First-principles data

At the r2SCAN+rVV10 level, the lanthanum monotelluride (100)/thallium bismuth telluride (10-14) interface (remark: this method failed a lab check: work of separation) shows a W_sep of 1.31 J m-2. According to r2SCAN+rVV10, the discandium carbide (01-11)/SrZnF4(101) interface (remark: this method failed a lab check: work of separation) has a W_sep of 2.36 J m-2. At the r2SCAN+rVV10 level, Fm-3m AgCl(100) on C2/m As2Te3(100) shows a W_sep of 0.36 J m-2, a shortest distance across the interface of 2.73 Å and an interfacial dipole energy of 0.95 eV. At the r2SCAN+rVV10 level, the molybdenum diselenide (0001)/La2Pd2O5(100) interface shows a W_sep of 0.45 J m-2, a shortest distance across the interface of 2.89 Å and an interfacial dipole energy of 0.32 eV. According to r2SCAN+rVV10, the Ti6O(10-11)/thallium fluoride (100) interface (remark: this method failed a lab check: work of separation) has a W_sep of 1.59 J m-2. At the r2SCAN+rVV10 level, the barium(110)/Sc-terminated scandium diboride (0001) (aluminium diboride type) interface shows a W_sep of 1.40 J m-2, a work of adhesion (capped at twice the metal surface energy) of 0.80 J m-2, a θc of 0 ° and an interface spacing of 3.38 Å. According to r2SCAN+rVV10, the silver indium sulfide (110)/zinc selenide (110) interface has a W_sep of 1.10 J m-2, a minimum film–substrate interatomic distance of 2.29 Å and a dipole at the interface of 0.13 eV. According to r2SCAN+rVV10, the strontium titanate (110)/HfGeTe4(010) interface has a W_sep of 0.36 J m-2, a shortest distance across the interface of 2.78 Å and an interfacial dipole energy of 0.04 eV. At the r2SCAN+rVV10 level, the hafnium disulfide (0001)/lead selenide (100) interface shows a W_sep of 0.36 J m-2, a shortest distance across the interface of 3.45 Å and an interfacial dipole energy of 0.58 eV. At the r2SCAN+rVV10 level, F-43m ZnTe(110) on P21/c SrNb2O6(010) shows a W_sep of 0.45 J m-2, a shortest distance across the interface of 2.05 Å and an interfacial dipole energy of 0.84 eV. At the r2SCAN+rVV10 level, the lead sulfide (110)/cubic lanthanum oxide (110) interface shows a W_sep of 0.86 J m-2, a shortest distance across the interface of 2.35 Å and an interfacial dipole energy of 1.53 eV. At the r2SCAN+rVV10 level, I4/mmm SrO2(001) on Fd-3m Lu2Sn2O7(110) shows a W_sep of 0.96 J m-2, a shortest distance across the interface of 2.11 Å and an interfacial dipole energy of -0.42 eV. According to r2SCAN+rVV10, F-43m SiC(110) on Pa-3 SrN2O6(110) has a W_sep of 1.17 J m-2, a shortest distance across the interface of 1.49 Å and an interfacial dipole energy of 1.53 eV. According to r2SCAN+rVV10, the trigonal lanthanum oxide (0001)/lanthanum oxyorthosilicate (100) interface has a W_sep of 1.08 J m-2, a shortest distance across the interface of 2.34 Å and an interfacial dipole energy of 1.08 eV. According to r2SCAN+rVV10, the cobalt aluminide (110)/lithium chloride (110) (rock salt type) interface (remark: this method failed a lab check: a work of adhesion's change between two substrates) has a W_sep of 0.52 J m-2, a work of adhesion (capped at twice the metal surface energy) of 0.52 J m-2 and a θc of 144 °. According to r2SCAN+rVV10, the bismuth(0001)/hexagonal molybdenum disulfide (0001) interface (remark: this method failed a lab check: work of separation) has a W_sep of 0.31 J m-2. At the r2SCAN+rVV10 level, I-42d AgInS2(110) on I-42d ZnSiAs2(110) shows a W_sep of 1.52 J m-2, a minimum film–substrate interatomic distance of 2.18 Å and a dipole at the interface of 0.14 eV. At the r2SCAN+rVV10 level, I4/mmm Pt2Si(112) on Pm-3m BaMoO3(110) shows a W_sep of 1.42 J m-2, a shortest distance across the interface of 2.10 Å and a contact potential of 1.86 eV. According to r2SCAN+rVV10, the Nb2Se(001)/Na2HgO2(001) interface (remark: this method failed a lab check: work of separation) has a W_sep of 1.60 J m-2. At the r2SCAN+rVV10 level, the ruthenium aluminide (110)/Ti-terminated titanium diboride (0001) (aluminium diboride type) interface shows a W_sep of 5.30 J m-2, a work of adhesion (capped at twice the metal surface energy) of 5.30 J m-2, a θc of 16 ° and an interface spacing of 2.26 Å. At the r2SCAN+rVV10 level, the cadmium(0001)/zirconia(110) (polar orthorhombic hafnia structure) interface (remark: this method failed a lab check: a work of adhesion's change between two substrates) shows a W_sep of 0.79 J m-2, a work of adhesion (capped at twice the metal surface energy) of 0.79 J m-2 and a θc of 44 °. At the r2SCAN+rVV10 level, the thorium monotelluride (100)/strontium orthotitanate (001) interface (remark: this method failed a lab check: work of separation) shows a W_sep of 2.19 J m-2. According to r2SCAN+rVV10, Fm-3m Cu(111) on I4122 CdAs2(100) (remark: this method failed a lab check: work of separation) has a W_sep of 1.47 J m-2. At the r2SCAN+rVV10 level, the niobium tetratelluride (100)/LaPd3(100) interface shows a W_sep of 1.87 J m-2, a shortest distance across the interface of 2.59 Å and a contact potential of 0.11 eV. According to r2SCAN+rVV10, the diplatinum silicide (100)/V8N(110) interface has a W_sep of 4.52 J m-2, a shortest distance across the interface of 2.40 Å and a contact potential of 1.51 eV. According to r2SCAN+rVV10, the triclinic HZO(001) [baddeleyite (001)]/cubic zinc sulfide (100) interface has a W_sep of 1.51 J m-2, a shortest distance across the interface of 1.99 Å and an interfacial dipole energy of -0.27 eV. At the r2SCAN+rVV10 level, the Te2SO7(010)/magnesium metavanadate (001) interface shows a W_sep of 0.17 J m-2, a shortest distance across the interface of 2.35 Å and an interfacial dipole energy of -0.53 eV. According to r2SCAN+rVV10, I-42d ZnSnP2(110) on P-4m2 AlInAs2(112) [zincblende (110)], fit 4 has a W_sep of 1.72 J m-2, a minimum film–substrate interatomic distance of 2.38 Å and a dipole at the interface of 0.17 eV. At the r2SCAN+rVV10 level, bilayer Ta2AgF12 shows a work of separation W_sep of 0.264 J m-2, an interlayer sliding stiffness of 20.9 GPa/nm and a vertical distance between the layers' facing surface atoms of 0.784 Å. According to r2SCAN+rVV10, the trinickel phosphide (110)/palladium diselenide (001) interface (remark: this method failed a lab check: work of separation) has a W_sep of 1.19 J m-2. At the r2SCAN+rVV10 level, the pentavanadium trisilicide (101)/K2Pt(111) interface (remark: this method failed a lab check: work of separation) shows a W_sep of 2.00 J m-2. At the r2SCAN+rVV10 level, the titanium aluminide (101)/carbon(0001) (graphite structure) interface (remark: this method failed its lab check) shows a W_sep of 0.54 J m-2, a work of adhesion (capped at twice the metal surface energy) of 0.54 J m-2 and a θc of 138 °.